According to r2SCAN, LaTlO3 (space group P63cm) has a ΔEf of -2.29 eV per atom.

According to r2SCAN+U+rVV10, a (001)-oriented copper dichromate surface (space group C2/c) has a specific surface energy of 0.36 J/m2.

At the r2SCANh level, Zn6Cu12PbGe5S24 (space group P1) shows a magnetic moment of 0.00 μ_B/atom.

At the r2SCAN+rVV10 level, Sc2CsO2N (space group P-3m1) shows a shear modulus of elasticity of 78 GPa and an elastic modulus of 195 GPa.

At the r2SCAN+rVV10 level, La5Bi2O12 (space group C2/m) shows a crystallographic density Dx of 6.91 g cm⁻³, an energy relative to competing phases of 87 meV/atom, a cohesive energy (E_coh) of 6.03 eV per atom and a total density of states (TDOS) at EF of 0.12 per eV per atom.

At the r2SCAN level, GaCuLaSrO5 (space group Cm) shows a V/N of 13.5 A^3/atom.

According to RPBE, a (001)-oriented Au2Pt4NiCo2 surface (space group C2/m) (slab: large) has an adsorption energy of atomic oxygen at the GGA-RPBE level of 2.37 eV, an E_ads of OOH (RPBE) of 4.28 eV and a RPBE adsorption energy of O relative to that of OOH of -1.91 eV.

At the r2SCAN+rVV10 level, YCaSrKTe4 (space group R3m) shows a V/N of 35.3 A^3/atom.

According to HSE06, zinc pyrophosphate (space group C2/c) has a magnetic moment of 0.00 μ_B/atom.

At the r2SCAN+rVV10 level, LaGeO2N (space group C2/c) shows a ΔEf of -2.25 eV per atom.

According to r2SCAN, Pb5Au3Ni2Y5 (space group Imm2) has a magnetic moment of 0.00 μ_B/atom.

At the r2SCAN+rVV10 level, Li2InGaTe2Se2 (space group C2) shows a shear modulus of elasticity of 15 GPa and an elastic modulus of 40 GPa.

According to r2SCAN, a (100)-oriented Ga3In8Pd2Ni26MgN8 surface (space group Pm) (spin polarisation off) has a specific surface energy of 1.18 J/m2.

According to r2SCAN+rVV10, Mo7Tc2Sn (space group P4/nmm) has a V/N of 16.2 A^3/atom.

At the r2SCAN+rVV10 level, PtZn38GeTe40 (space group Pm) shows a ΔEf of -0.49 eV per atom.

According to r2SCAN, a (111)-oriented Ga4ZnPt4Si3 surface (space group P-43m) (slab: large) has a r2SCAN-calculated hydrogen adsorption energy ΔE_H of -0.42 eV, a CO adsorption energy (r2SCAN) of -0.77 eV and a r²SCAN adsorption energy difference ΔE_H − ΔE_CO of 0.35 eV.